{"formula": "fcc Au(111)/tetragonal MgF2(100) interface", "xc": "r²SCAN+rVV10", "remark": "this method failed a lab check: work of separation", "interface separation energy [J m-2]": 0.32}
{"formula": "Co(0001)/δ-MoN-structured MoN(10−11) stack", "xc": "r²SCAN+rVV10", "remark": "this method failed its lab check", "work of interfacial separation per unit area [J m-2]": 3.42, "adhesion work (no more than twice the surface energy of the metal) [J m-2]": 3.42, "Young contact angle θY [°]": 70}
{"formula": "orthorhombic CaZrO3(100)/1L MoS2 interface", "xc": "r²SCAN+rVV10", "remark": "this method missed its lab check", "normal component of the film's electronic dielectric tensor": 4.32}
{"formula": "Ta5Si3/Si(001) contact, with Ba segregated at the interface", "xc": "r²SCAN with HSE06 band edges", "remark": "this method failed its lab check", "Ec − EF at the interface [eV]": 0.24, "EF − Ev at the interface [eV]": 0.88}
{"formula": "PbTiO3/K0.5Ag0.5Ta0.5Sb0.5O3 heterostructure, coherently strained to (001)-oriented GdScO3", "xc": "a dielectric-dependent hybrid with spin–orbit coupling", "remark": "this method failed a lab check: barrier for electrons", "conduction-band offset (K0.5Ag0.5Ta0.5Sb0.5O3 minus PbTiO3) [eV]": 1.159}
{"formula": "Ho/GaP(110) contact", "xc": "r²SCAN with HSE06 band edges", "remark": "this method failed a lab check: a barrier's change between two contacts on one III–V crystal; this method failed a lab check: a barrier's change between two nitrides or other such compounds on Si or Ge; 4f levels left out", "Ec − EF at the interface [eV]": 1.07, "EF − Ev at the interface [eV]": 1.16}
{"formula": "cubic CdTe(110)/chalcopyrite AgInTe2(110) heterointerface", "xc": "HSE06", "remark": "not checked against measurements", "valence-band offset (CdTe minus AgInTe2) [eV]": -0.27, "conduction-band offset (CdTe minus AgInTe2) [eV]": 0.22}
{"formula": "O in place of As or P at the interface of In0.5Al0.5As on InP(001)", "case": "1.43×10¹⁴ per cm²", "xc": "HSE06", "ΔE (substituting for P in bulk InP, relative to the main interface site) [eV]": 0.33, "energy on the As site in the first atomic layer of In0.5Al0.5As relative to the main interface site [eV]": 0.00, "ΔE (substituting for As in bulk In0.5Al0.5As, relative to the main interface site) [eV]": -0.50}
{"formula": "orthorhombic CoGe2(110)/β-Zr2N2S(0001) interface", "xc": "r²SCAN+rVV10", "remark": "this method failed a lab check: work of separation", "interface separation energy [J m-2]": 1.35}
{"formula": "tetragonal MoSi2(101)/tetragonal Ca3BN3(110) interface", "xc": "r²SCAN+rVV10", "shortest distance across the interface [Å]": 1.75, "potential step due to the interface dipole [eV]": 3.05}
{"formula": "hexagonal La10Si8O3(10-10)/rhombohedral LiCoO2(0001) interface", "xc": "r²SCAN+rVV10", "shortest distance across the interface [Å]": 2.48, "potential step due to the interface dipole [eV]": 2.44}
{"formula": "ScNi5/AlN(0001) contact", "xc": "r2SCAN", "interfacial energy γ [J m-2]": 1.43}